Simulation summary

the reaction SiHF2* → SiHF* + F* on Si-terminated PtSi(011) (axes b < a < c) / rev-vdW-DF2 (remark: this method missed its lab check) / barrier height from the adsorbed reactant to the transition state 0.57 eV
RuH$_{2}$(PF$_{3}$)$_{3}$* → RuH(PF$_{3}$)$_{3}$* + H* on the Al-terminated RuAl(100) surface / harmonic transition-state theory on optB88-vdW//rev-vdW-DF2 (remark: the same calculation in rev-vdW-DF2 missed its lab check on barriers) / log10 of the forward rate constant in s⁻¹ at 200 °C 11.1 / log10 of the forward rate constant in s⁻¹ at 300 °C 11.4 / log10 of the forward rate constant in s⁻¹ at 400 °C 11.6 / log10 k$_{b}$ (s⁻¹ per site, unit coverages) at 300 °C 4.5
amorphous InGaZnO4 (cooled at 3 K/ps), Zn atom (bonded to 4 O at 1.90 to 2.06 Å), defect-free, quenched sample 1 / LAK on r²SCAN geometries (remark: such values missed their lab check; a learned potential made the glass) / C_Q(⁶⁷Zn) -24.1 MHz
SiBrI* → SiBr* + I* on Si-terminated TiSi(210) (b < c < a) / RPBE//rev-vdW-DF2 (remark: not checked against measurements) / energy of reaction with all species adsorbed separately 0.15 eV
gas-phase reaction Be(OEt)2 → BeH(OEt) + MeCHO / r²SCAN-D4//PBE0-D3(BJ) (remark: not checked against measurements; the saddle lies below the separated products) / single-step enthalpy barrier at 298 K 175.1 kJ mol⁻¹
gaseous SbHF, name: fluorohydridoantimony / CCSD(T)//ωB97X-D3(BJ) (remark: not checked against measurements) / vertical ionisation energy (VIE) 8.65 eV / adiabatic ionisation energy 8.61 eV / electron affinity (vertical) 1.29 eV / AEA 1.39 eV / vertical electron detachment energy of the anion 1.44 eV
the gas-phase ligand exchange Ru(dmpd)2 + AlH3 → RuH(dmpd) + AlH2(dmpd), dmpd: 2,4-dimethylpentadienyl / transition-state theory with Eckart tunneling on PBE0-D3(BJ)//ωB97X-D3(BJ) (remark: not checked against measurements; in ωB97M-V at 300 °C it's limited by the products' separation, so only an upper bound; one step's saddle wasn't found in DFT) / log₁₀ of the rate coefficient in cm³ molecule⁻¹ s⁻¹ at 100 °C in the high-pressure limit -29.1 / log₁₀ of the rate coefficient in cm³ molecule⁻¹ s⁻¹ at 200 °C in the high-pressure limit -24.1 / log₁₀ of the rate coefficient in cm³ molecule⁻¹ s⁻¹ at 300 °C in the high-pressure limit -20.8 / log₁₀ of the rate coefficient in cm³ molecule⁻¹ s⁻¹ at 400 °C in the high-pressure limit -18.5
SiMe3(OH) adsorbed on amorphous Al2O3 with 7.2 OH per nm², 0.90 intact molecules per nm² / ωB97M-V//r²SCAN+rVV10 (remark: not checked against measurements; one small patch, and a learned potential made the glass; the surface is metastable, as it has a lower form) / electronic adsorption energy ΔE$_{ads}$, exothermic negative -1.30 eV